optB88-vdW//r2SCAN+rVV10 gives the reaction O-H* + Ru(tmm)(CO)3 → O-Ru(CO)3(tmm·H)* (Ru(tmm)(CO)3 = tricarbonyl(trimethylenemethane)ruthenium) at a full inhibitor layer of acetylacetone (enol) (bound by Hacac + OH* → C5H7O2* + H2O; 3.1 per nm²), less one molecule per cell, on amorphous Ta2O5 with 4.7 OH/nm² (1.27 nm² cell) (remark: not checked against measurements; one patch of a glass that a learned potential made; the slab has a lower form) a transition-state level, with the zero of energy at the separated reactants of 0.14 eV, an E_TS − E_IS, with the adsorbed state as initial state (IS) of 1.21 eV, a ΔE_TS, inhibited minus uninhibited surface, each at its best site of 0.07 eV and an E(adsorbed products) − E(separated reactants) of -0.75 eV.
r2SCAN predicts that a Ga atom (bonded to 4 O; to 5 O without the defect; 2.69 Å from the defect) at an O vacancy holding one H (charge -1; as H on metal; the missing O was bonded to 2 In and 2 Zn; nearest metals Zn at 2.0 Å, In at 2.1 Å, In at 2.3 Å, Zn at 2.4 Å and Ga at 2.7 Å) in amorphous In-Ga-Zn-O (In:Ga:Zn = 2:1:2) (remark: such values missed their lab check; a learned potential made the glass; it may ionize in a larger cell; metals trap two of the electrons, and in HSE06 such forms are almost never as stable as charge +1) has a nuclear quadrupole coupling constant C_Q of ⁷¹Ga of -25.9 MHz and an EFG asymmetry parameter η of 0.53.
optB88-vdW//rev-vdW-DF2 gives the reaction Ru(dmbd)(CO)3* → Ru(CO)3* + dmbd* on Ru(0001) precovered with 7.5 H per nm² (1.59 nm² cell, dmbd: 2,3-dimethylbutadiene) (remark: the same calculation in rev-vdW-DF2 missed its lab check on clean surfaces' barriers; a ligand is bound by another atom than usual; DFT didn't follow the whole path) an activation energy from the adsorbed reactant of 1.41 eV.
r2SCAN+rVV10//rev-vdW-DF2 gives an adsorbed layer of OH on Si-terminated MnP-type RhSi(011), indexed with b < a < c (1.58 nm² cell) (remark: not checked against measurements; the surface itself rearranges) an adlayer formation energy per adsorbate at 11.4/nm², with gaseous H2O and H2 as reference states of -0.78 eV.
transition-state theory on r2SCAN+rVV10 predicts that tricarbonyl(trimethylenemethane)ruthenium adsorbed on a full inhibitor layer of butanethiol (bound by BuSH + OH* → C4H9S* + H2O; 5.2 per nm²) on amorphous InGaZnO4 with 6.9 OH/nm² (1.16 nm² cell, gas at 10 Pa) (remark: not checked against measurements; one patch of a glass that a learned potential made; the slab has a lower form; with estimated vibrations) has a lg θ_eq for molecular adsorption at 250 °C, with no reactions considered of -9.2.
r2SCAN+rVV10 gives Si(110) terminated with 1 ML H (one per top Si atom) and loaded with 3.2 HCl/nm² (1.25 nm² cell) (remark: a rebuilt layer, which a real surface needn't reach; from a provisional projection) an avg. ICOHP (Si–Si back bonds, intact), before modification, surface Si binding 1 added H of -5.54 eV and a mean ICOHP of remaining silicon–silicon back bonds after the modification at surface Si attached to 1 added H of -5.59 eV.
a collision-limit estimate on r2SCAN-D4//PBE0-D3(BJ) predicts that the gas-phase reaction WF5(OiPr) → WF5 + OiPr (remark: not checked against measurements) has a log10 of an upper bound on the high-pressure rate constant in s⁻¹ at 200 °C of -24.6, a log10 of an upper bound on the high-pressure rate constant in s⁻¹ at 300 °C of -16.8 and a log10 of an upper bound on the high-pressure rate constant in s⁻¹ at 400 °C of -11.3.
HSE06 ΔSCF on r2SCAN geometries predicts that an oxygen divacancy in zircon-type ZrSiO4 (charge 0, atom: Zr with 6 O at 2.12 to 2.32 Å, 2.2 Å from the defect) (remark: such values missed their lab check, which had only other elements) has a Zr 3d core-level binding energy shift from the defect-free crystal of -1.70 eV.
ωB97M-V//ωB97X-D3(BJ) predicts that the gas-phase dissociative ionization e⁻ + RuCpH → RuCp⁺ + H + 2 e⁻ (remark: not checked against measurements) has a reaction threshold energy from thermochemistry at 0 K of 8.90 eV.
r2SCAN+rVV10 predicts that the reaction Mo(C6H6)2 → C12H11Mo* + H* (by C-H scission, on the surface's metal atoms) on clean TiN(100) surface (1.16 nm² cell) (remark: this method missed its lab check on barriers; a structure isn't fully relaxed) has a transition-state level, with the zero of energy at the separated reactants of 0.32 eV.
r2SCAN + Boltzmann transport with a constant mean free path gives tetragonal Pt5SiSb [P4/mmm] (r2SCAN structure) (remark: this method missed its lab check) a low-field Hall coefficient R_0 for H ∥ a at T = 295 K of -4.39 ×10⁻¹⁰ m³/C, a normal Hall coefficient at 295 K in a weak magnetic field parallel to c (negative for n-type conduction) of 1.70 ×10⁻¹⁰ m³/C and an ordinary ⟨R_H⟩ (295 K, B → 0, orientation average) of -2.36 ×10⁻¹⁰ m³/C.
r2SCAN+rVV10 predicts that a surface Ni atom (bonded to 6 Al and 4 Ni, and to C of the adsorbate; 0.1 Å below the adsorbate-free surface's top heavy atom; one of 2 alike) beside reacted hexafluorobutadiene (split into 2 × F (on Al) and C4F4 (on Al and Ni)) on clean NiAl(110) surface (coverage 1.08 per nm²) (remark: other products may be lower) has a shortest Ni–Al bond of 2.45 Å, a maximum bond distance r_max(Ni–Al) of 2.52 Å, a minimum bond distance r_min(Ni–Ni) of 2.79 Å, a longest Ni-Ni bond distance of 2.97 Å and a length of the Ni-C bond to the adsorbed species of 2.03 Å.
HISS gives interstitial molecular O2 in amorphous indium gallium oxide (In:Ga = 3:1) (at a site beside a void where it rests at charge 0 as a triplet O2 molecule, with O bonded to In at 2.57 Å, and O bonded to In at 2.47 Å) (remark: a learned potential made the glass; not checked against measurements, and a related check on crystals missed; one site in one model) an E_c − ε(0/2−) of 1.13 eV, an E_c − ε(0/1−) of 1.30 eV and an E_c − ε(1−/2−) of 0.95 eV.
ωB97M-V//ωB97X-D3(BJ) gives the gas-phase dissociative electron attachment e⁻ + Hf(NMe2)2 → Hf(NMe2) + NMe2⁻ (remark: not checked against measurements) a reaction threshold energy from thermochemistry at 0 K of 3.42 eV.
rev-vdW-DF2 gives substitutional Zn at a site 3.9 Å below the Pd(100) surface a perpendicular height of zinc measured from the outermost atoms of the clean surface of -3.89 Å, an off-centre displacement of the zinc atom of 0.00 Å, a Zn–Pd NN distance of 2.73 Å, a Zn Bader charge of 0.54 e and a maximum atomic displacement d_max in the host of 0.04 Å.
PBEsol + a Boltzmann size-effect model gives hexagonal LuCd2 [P6/mmm] ((10-10) top surface, current in that plane and perpendicular to [0001], single crystal with fully diffuse surfaces) (remark: not checked against measurements; its bulk resistivity comes from a calculation that missed its lab check; the phonons aren't converged; the lattice has imaginary phonons at 295 K in one or more functionals) a resistivity of a 5 nm wide square wire at 295 K of 38.3 micro-ohm cm, a resistivity of a 10 nm wide square wire at 295 K of 28.1 micro-ohm cm and a resistivity of a 20 nm wide square wire at 295 K of 22.9 micro-ohm cm.